zircon-type ZrSiO₄, substitutional lanthanum on the zirconium site paired with substitutional nitrogen on the oxygen site (La(Zr)–N(O)), charge +1, spin 1/2, about C1 symmetry, nucleus: La with 7 O at 2.29 to 2.47 Å and 1 N at 2.64 Å, part of the defect, 2.64 Å from the atom with the most spin by hybrid DFT (HSE06) (remark: a lower, rearranged state exists; the isotropic part lacks core polarization) → lanthanum-139 principal hyperfine constant closest to zero 15.3 MHz, middle eigenvalue of the ¹³⁹La hyperfine interaction tensor (ordered by absolute value) 15.5 MHz, largest-magnitude principal value of the HFC tensor A(¹³⁹La) 86.4 MHz
β-Ga₂O₃ (space group C2/m), substitutional phosphorus on the oxygen site (P(O)), O site, CN = 3 (Ga), d_avg = 1.91 Å, M = 0 μB (q = +1), 1 μB (q = 0), metastable at q = +1 by DD-r2SCAN (remark: one charge is never the lowest (negative U)) → (0/+) defect level above the top of the valence band 3.69 eV, donor ionization energy (0/+) 1.85 eV
C-type Y₂O₃, substitutional bismuth on the yttrium site (Bi(Y)), charge -3, spin 1/2, on the Y site with 6 O at a mean 2.28 Å, about C1 symmetry, nucleus: O with 3 Y at 2.14 to 2.26 Å, 3.26 Å from the atom with the most spin by r2SCAN on HSE06 geometries (remark: this charge is never the stable one; in a test radical the isotropic part was over 25% off the all-electron value) → ¹⁷O A_iso -10.5 MHz, axial component of the ¹⁷O hyperfine tensor, (A∥ − A_iso)/2 -2.10 MHz
Al2O3 on GaN(0001), Ga atom (bonded to 4 N at 1.85 to 1.98 Å; 3.1 Å from the defect's centre; 4.2 Å into the GaN from the interface at the N face (000-1) of GaN) at a Ga vacancy (charge -2; spin moment 1 μB; 4.2 Å into the GaN from the interface at the N face (000-1) of GaN) in a stack by PBEsol ΔSCF on HSE06 geometries (remark: atoms' shifts narrowly missed their lab check; one small model of the interface; the glass has partly ordered) → initial-state (IS) core-level shift ΔE_IS of Ga 2p, with the mean binding energy inside the defect-free GaN taken as zero -0.95 eV, core-hole relaxation part of the Ga 2p chemical shift with respect to the mean line inside the defect-free GaN -0.08 eV
aqueous-phase [Sn(C₂H₈N₂)(C₂H₉N₂)(OH)]2+, distorted seesaw, singlet, ligand bound by 3 amine N, protonated at amine N; ligand, in any protonation state: ethylenediamine by ωB97M-V/SMD//B3LYP-D4 with no outer waters → minimum Wiberg bond index between Sn and the ligand's amino N 0.30, highest Wiberg bond order from Sn to the ligand's amine N 0.43, bond order between tin and coordinated OH⁻ from Wiberg analysis 0.56
trigonal HfS₂ (space group P3̄m1), 1T polytype, shear on the (0001) plane along [1̄100], all other stress components relaxed by rev-vdW-DF2 (remark: the indices depend on the axes' setting, which may be turned 180° about c from the usual one) → true shear stress at a shear strain of 1.4% 0.16 GPa, true shear stress at a shear strain of 3.5% 0.39 GPa, true shear stress at a shear strain of 7% 0.73 GPa, true shear stress at a shear strain of 8.8% 0.84 GPa, true shear stress at a shear strain of 10.5% 0.90 GPa, true shear stress at a shear strain of 12.1% 0.91 GPa
B3 AlAs, phosphorus in an interstitial position (Pᵢ), defects of charge -1, ignoring scattering from mobile carriers by PBEsol (partly with r2SCAN force constants) + T-matrix and Boltzmann transport (remark: the same calculation in r2SCAN missed its lab check on dopants that give free carriers; the defect's scattering is probably a little low; from a small supercell, whose images affect the defect strongly) → κ_L at room temperature with 1 × 10¹⁷ defects/cm³ 70.3 W/mK, lattice component of the thermal conductivity at room temperature with 1 × 10¹⁸ defects per cm³ 67.9 W/mK, κ_L at room temperature with 1 × 10¹⁹ defects/cm³ 53.6 W/mK, lattice thermal conductivity (LTC) with 1 × 10^20 defects/cm^3 at room temperature 24.5 W/mK, lattice thermal conductivity (LTC) with 1 × 10^21 defects/cm^3 at room temperature 8.19 W/mK
adsorbed indium cluster of 6 atoms on clean GaAs(110), lowest-lying isomer found, unreacted with the support by rev-vdW-DF2 (remark: the same calculation in r2SCAN+rVV10 missed its lab check; a cluster changed between flat and heaped in this method; the flat form isn't level) → E_b/n relative to isolated adatoms (positive = attractive) 0.34 eV, E_b/n relative to isolated gas-phase atoms (positive = bound) 2.25 eV, binding energy relative to separate adsorbed clusters of 4 and 2 atoms (positive if bound) 0.64 eV, binding energy relative to separate adsorbed clusters of 3 and 3 atoms (positive if bound) 0.85 eV
bare (100)-oriented TiC surface, ordered monolayer of the thiol C6H6S (R-SH → RS* + ½ H2, R = phenyl), 4.29 molecules per square nanometre, with 2 in the computational cell by optB88-vdW on rev-vdW-DF2 geometries (remark: this kind of calculation missed its lab check; such changes were mostly too negative; noisy by about 0.05 eV) → WF shift vs. uncoated substrate -0.75 eV
lone Bi adatom at a step of Rh(100) whose edge runs along a close-packed row by transition-state theory on PBEsol (remark: the same calculation in r2SCAN+rVV10 missed its lab check on barriers) → per-path rate constant for adatom hopping on the terrace at 25 °C 0.0015 s⁻¹, per-path rate constant for adatom hopping on the terrace at 100 °C 1.7 s⁻¹, per-path rate constant for adatom hopping on the terrace at 250 °C 4700 s⁻¹, per-path rate constant for adatom hopping on the terrace at 400 °C 390000 s⁻¹
amorphous In-Ga mixed oxide with a molar In-to-Ga ratio of 2:1, O atom (neighbours In at 2.14 Å (which has 5 O), In at 2.20 Å (5 O), In at 2.25 Å (4 O), In at 2.40 Å (6 O); 2.35 Å from the defect) at an O vacancy holding one H (charge -1; as H on metal; the missing O was bonded to 2 In and 1 Ga; nearest metals Ga at 1.5 Å, In at 2.0 Å, In at 2.6 Å, In at 3.2 Å and Ga at 3.2 Å) by DFT (r2SCAN) (remark: not checked against measurements; a learned potential made the glass; it may ionize in a larger cell; metals trap two of the electrons, and in HSE06 such forms are almost never as stable as charge +1; without the cell's charged background, about 0.2 eV higher per unit of positive charge; with the core hole its sign may differ) → initial-state contribution to the O 1s binding energy shift from the average over O atoms in the defect-free film 0.57 eV, O 1s BE shift (initial state only, same atom, defective minus pristine) 0.36 eV
gaseous Ni(EtCp)(OH), name: (ethylcyclopentadienyl)(hydroxo)nickel by binary-encounter-Bethe (BEB) theory on G0W0 levels//ωB97X-D3(BJ) (remark: not checked against measurements) → electron collisional ionisation rate coefficient in a Maxwellian plasma with kT_e = 2 eV 6.5e-16 m³/s, electron collisional ionisation rate coefficient in a Maxwellian plasma with kT_e = 3 eV 4.6e-15 m³/s, electron collisional ionisation rate coefficient in a Maxwellian plasma with kT_e = 5 eV 2.8e-14 m³/s, electron collisional ionisation rate coefficient in a Maxwellian plasma with kT_e = 10 eV 1.5e-13 m³/s